Calculated properties

Task: estimate the r2SCAN+rVV10 result for La/F co-substituted tetragonal Hf0.5Zr0.5O2 of space group P42/nmc, with La on 6.25% of cation sites and F on 3.12% of anion sites (cell and ions relaxed to zero stress, single Hf15Zr15La2O62F2 SQS cell).
Answer: mean qB(La) 2.15 e, mean qB(Hf) 2.74 e, mean qB(Zr) 2.70 e, mean qB(O) -1.36 e and mean qB(F) -0.81 e

Task: estimate the r2SCAN+rVV10 result for La-doped polar orthorhombic Hf0.5Zr0.5O2 (Pca2₁) with La on 6.25% of cation sites and charge-compensating vacancies on 1.56% of O sites (Hf15Zr15La2O63 SQS supercell, one configuration, matched to the polar phase's (001) plane at +1% biaxial strain, own lowest-energy orientation).
Answer: mean qB(La) 2.14 e, mean qB(Hf) 2.73 e, mean qB(Zr) 2.68 e and mean qB(O) -1.36 e

Q: What does r2SCAN+rVV10 give for La/Ta co-doped tetragonal ZrO2 (P42/nmc) with 6.25% La and 6.25% Ta on the cation sites (Zr28La2Ta2O64 SQS supercell, one configuration, matched to the polar phase's (001) plane at 0% biaxial strain, own lowest-energy orientation)?
A: The mean qB(La) is 2.16 e, the mean qB(Zr) is 2.69 e, the mean qB(Ta) is 3.00 e and the mean qB(O) is -1.34 e.

Q: What does r2SCAN+rVV10 give for polar orthorhombic (Pca21) Hf0.5Zr0.5O2 with La on 3.12% of the cation sites, Sc on 3.12% of the cation sites and compensating vacancies on 1.56% of the O sites (stress-free, one quasi-random Hf15Zr15LaScO63 cell)?
A: The mean qB(La) is 2.12 e, the mean qB(Hf) is 2.73 e, the mean qB(Zr) is 2.69 e, the mean qB(Sc) is 2.14 e and the mean qB(O) is -1.36 e.

Task: estimate the r2SCAN+rVV10 result for tetragonal (P42/nmc) HfO2 with La on 6.25% of the cation sites, Al on 6.25% of the cation sites and compensating vacancies on 3.12% of the O sites (stress-free, one quasi-random Hf28La2Al2O62 cell) (remark: the tetragonal cell is distorted, and is tetragonal only on average).
Answer: mean qB(La) 2.16 e, mean qB(Hf) 2.73 e, mean qB(Al) 2.58 e and mean qB(O) -1.38 e

Task: estimate the r2SCAN+rVV10 result for P21/c Hf0.5Zr0.5O2 co-doped with 6.25% La and 6.25% Y on the cation sublattice, charge-compensated by vacancies on 3.12% of O sites (cell and ions relaxed to zero stress, single Hf14Zr14La2Y2O62 SQS cell).
Answer: mean qB(La) 2.14 e, mean qB(Hf) 2.71 e, mean qB(Zr) 2.67 e, mean qB(Y) 2.25 e and mean qB(O) -1.36 e

Q: What does r2SCAN+rVV10 give for La/Nb co-doped tetragonal ZrO2 (P42/nmc) with 6.25% La and 6.25% Nb on the cation sites (cell and ions relaxed to zero stress, single Zr28La2Nb2O64 SQS cell)?
A: The mean qB(La) is 2.16 e, the mean qB(Zr) is 2.70 e, the mean qB(Nb) is 2.83 e and the mean qB(O) is -1.34 e.

Q: What does r2SCAN+rVV10 give for La/F co-substituted tetragonal ZrO2 of space group P42/nmc, with La on 3.12% of cation sites and F on 1.56% of anion sites (cell and ions relaxed to zero stress, single Zr31LaO63F SQS cell)?
A: The mean qB(La) is 2.15 e, the mean qB(Zr) is 2.70 e, the mean qB(O) is -1.35 e and the mean qB(F) is -0.81 e.

Q: What does r2SCAN+rVV10 give for La-doped polar orthorhombic HfO2 (Pca2₁) with La on 6.25% of cation sites and charge-compensating vacancies on 1.56% of O sites ((111) film, -3% epitaxial strain, one Hf30La2O63 SQS supercell)?
A: The mean qB(La) is 2.14 e, the mean qB(Hf) is 2.72 e and the mean qB(O) is -1.36 e.

Task: estimate the r2SCAN+rVV10 result for La/Ta co-doped tetragonal HfO2 (P42/nmc) with 6.25% La and 6.25% Ta on the cation sites (Hf28La2Ta2O64 SQS supercell, one configuration, matched to the polar phase's (001) plane at 0% biaxial strain, own lowest-energy orientation) (remark: the tetragonal cell is distorted, and is tetragonal only on average).
Answer: mean qB(La) 2.15 e, mean qB(Hf) 2.73 e, mean qB(Ta) 3.02 e and mean qB(O) -1.36 e

Q: What does r2SCAN+rVV10 give for monoclinic (P21/c) Hf0.5Zr0.5O2 with La on 12.5% of the cation sites, Si on 6.25% of the cation sites and compensating vacancies on 3.12% of the O sites (stress-free, one quasi-random Hf13Zr13La4Si2O62 cell)?
A: The mean qB(La) is 2.15 e, the mean qB(Hf) is 2.70 e, the mean qB(Zr) is 2.68 e, the mean qB(Si) is 3.30 e and the mean qB(O) is -1.37 e.

Q: What does r2SCAN+rVV10 give for the antipolar Pbca phase of Hf0.5Zr0.5O2 with La and Ta substituted on 3.12% and 3.12% of the cation sites, respectively (cell and ions relaxed to zero stress, single Hf15Zr15LaTaO64 SQS cell)?
A: The mean qB(La) is 2.15 e, the mean qB(Hf) is 2.73 e, the mean qB(Zr) is 2.69 e, the mean qB(Ta) is 3.04 e and the mean qB(O) is -1.35 e.

Task: estimate the r2SCAN+rVV10 result for polar orthorhombic (Pca21) ZrO2 with La on 6.25% of the cation sites and compensating vacancies on 1.56% of the O sites ((001) film at -1% biaxial strain, one quasi-random Zr30La2O63 cell).
Answer: mean qB(La) 2.14 e, mean qB(Zr) 2.68 e and mean qB(O) -1.34 e

Q: What does r2SCAN+rVV10 give for tetragonal (P42/nmc) ZrO2 with La on 6.25% of the cation sites and Nb on 6.25% of the cation sites (clamped to the polar phase's (001) plane at 0% biaxial strain, in its own lowest orientation, one quasi-random Zr28La2Nb2O64 cell)?
A: The mean qB(La) is 2.16 e, the mean qB(Zr) is 2.69 e, the mean qB(Nb) is 2.83 e and the mean qB(O) is -1.33 e.

Task: estimate the r2SCAN+rVV10 result for monoclinic Hf0.5Zr0.5O2, space group P21/c, with La on 12.5% and Ta on 12.5% of cation sites (cell and ions relaxed to zero stress, single Hf12Zr12La4Ta4O64 SQS cell).
Answer: mean qB(La) 2.13 e, mean qB(Hf) 2.72 e, mean qB(Zr) 2.68 e, mean qB(Ta) 3.02 e and mean qB(O) -1.33 e

Task: estimate the r2SCAN+rVV10 result for tetragonal (P42/nmc) HfO2 with La on 12.5% of the cation sites and compensating vacancies on 3.12% of the O sites (clamped to the polar phase's (111) plane at +2% biaxial strain, in its own lowest orientation, one quasi-random Hf28La4O62 cell) (remark: the tetragonal cell is distorted, and is tetragonal only on average).
Answer: mean qB(La) 2.15 e, mean qB(Hf) 2.72 e and mean qB(O) -1.37 e

Q: What does r2SCAN+rVV10 give for polar orthorhombic (Pca21) HfO2 with La on 12.5% of the cation sites and Nb on 12.5% of the cation sites (stress-free, one quasi-random Hf24La4Nb4O64 cell)?
A: The mean qB(La) is 2.14 e, the mean qB(Hf) is 2.73 e, the mean qB(Nb) is 2.86 e and the mean qB(O) is -1.34 e.

Task: estimate the r2SCAN+rVV10 result for monoclinic ZrO2, space group P21/c, with La on 12.5% and Nb on 12.5% of cation sites (cell and ions relaxed to zero stress, single Zr24La4Nb4O64 SQS cell).
Answer: mean qB(La) 2.13 e, mean qB(Zr) 2.68 e, mean qB(Nb) 2.86 e and mean qB(O) -1.32 e

Q: What does r2SCAN+rVV10 give for polar orthorhombic (space group No. 29) Hf0.5Zr0.5O2 co-substituted with La (3.12% of cation sites) and Ga (3.12% of cation sites) plus compensating O-site vacancies (1.56% of O sites) (cell and ions relaxed to zero stress, single Hf15Zr15LaGaO63 SQS cell)?
A: The mean qB(La) is 2.12 e, the mean qB(Hf) is 2.73 e, the mean qB(Zr) is 2.69 e, the mean qB(Ga) is 1.99 e and the mean qB(O) is -1.35 e.

Task: estimate the r2SCAN+rVV10 result for polar orthorhombic (space group No. 29) Hf0.5Zr0.5O2 co-substituted with La (6.25% of cation sites) and Ce (3.12% of cation sites) plus compensating O-site vacancies (1.56% of O sites) (cell and ions relaxed to zero stress, single Zr15Hf14La2CeO63 SQS cell).
Answer: mean qB(La) 2.14 e, mean qB(Hf) 2.72 e, mean qB(Zr) 2.68 e, mean qB(Ce) 2.42 e and mean qB(O) -1.35 e